Computed values

With r2SCAN meta-GGA, we obtain for a (101) slab of SrSnS3 (space group Pnma) (S termination above Sr, from the bulk band edges) an electron affinity of 4.76 eV.
With r2SCAN meta-GGA, we obtain for a (010) slab of Al2GeO4F2 (space group Pnma) (F termination above AlO, from the bulk band edges) an electron affinity of 4.74 eV.